{"compound": "AlAs", "space_group": "F-43m", "system": "in shear on (110) along [001], other stresses relaxed", "method": "DFT-r2SCAN", "lowest phonon frequency (over a small supercell's wavevectors without the translations, negative if imaginary, at 28% shear strain) [THz]": 1.88}